Calculated properties

## Mg3Ni2In4 in C2/m
r²SCAN results
optical absorption per unit volume of a small spherical particle in water between 400 and 700 nm: 12 μm²/μm³
optical absorption per unit volume of a small spherical particle in water between 700 and 1350 nm: 3.7 μm²/μm³

## AgAuTeSe<sub>3</sub> in P2<sub>1</sub>/m
r2SCAN+rVV10 results
optical absorption per unit volume of a small spherical particle in water between 400 and 700 nm: 14 μm²/μm³
optical absorption per unit volume of a small spherical particle in water between 700 and 1350 nm: 2.8 μm²/μm³

## Nb<sub>5</sub>CuSn<sub>3</sub> in P6<sub>3</sub>/mcm
r²SCAN results
optical absorption per unit volume of a small spherical particle in water between 400 and 700 nm: 14 μm²/μm³
optical absorption per unit volume of a small spherical particle in water between 700 and 1350 nm: 5.0 μm²/μm³

## LaPtAlSi<sub>2</sub> in I4mm
r²SCAN results
optical absorption per unit volume of a small spherical particle in water between 400 and 700 nm: 13 μm²/μm³
optical absorption per unit volume of a small spherical particle in water between 700 and 1350 nm: 5.2 μm²/μm³

## Pd2AsO6 in P42/mnm
r²SCAN results
optical absorption per unit volume of a small spherical particle in water between 400 and 700 nm: 15 μm²/μm³
optical absorption per unit volume of a small spherical particle in water between 700 and 1350 nm: 10 μm²/μm³

## UAsTe in P4/nmm
r2SCAN+rVV10 results
optical absorption per unit volume of a small spherical particle in water between 400 and 700 nm: 13 μm²/μm³
optical absorption per unit volume of a small spherical particle in water between 700 and 1350 nm: 7.3 μm²/μm³

## SrZn<sub>2</sub>Ge<sub>2</sub> in C2/m
r²SCAN results
optical absorption per unit volume of a small spherical particle in water between 400 and 700 nm: 9.9 μm²/μm³
optical absorption per unit volume of a small spherical particle in water between 700 and 1350 nm: 3.4 μm²/μm³

## Y<sub>2</sub>WRu<sub>5</sub>B<sub>2</sub> in P4/mbm
r²SCAN results
optical absorption per unit volume of a small spherical particle in water between 400 and 700 nm: 8.5 μm²/μm³
optical absorption per unit volume of a small spherical particle in water between 700 and 1350 nm: 4.0 μm²/μm³

## CaLaAgSn in F-43m
r²SCAN results
optical absorption per unit volume of a small spherical particle in water between 400 and 700 nm: 17 μm²/μm³
optical absorption per unit volume of a small spherical particle in water between 700 and 1350 nm: 6.6 μm²/μm³

## Sc<sub>2</sub>Ni<sub>4</sub>Al<sub>3</sub> in Cmce
r²SCAN results
optical absorption per unit volume of a small spherical particle in water between 400 and 700 nm: 19 μm²/μm³
optical absorption per unit volume of a small spherical particle in water between 700 and 1350 nm: 5.6 μm²/μm³

## BaPdAu in P-6m2
r²SCAN results
optical absorption per unit volume of a small spherical particle in water between 400 and 700 nm: 17 μm²/μm³
optical absorption per unit volume of a small spherical particle in water between 700 and 1350 nm: 8.0 μm²/μm³

## BaPd<sub>3</sub>Au<sub>2</sub> in P6/mmm
r²SCAN results
optical absorption per unit volume of a small spherical particle in water between 400 and 700 nm: 16 μm²/μm³
optical absorption per unit volume of a small spherical particle in water between 700 and 1350 nm: 4.5 μm²/μm³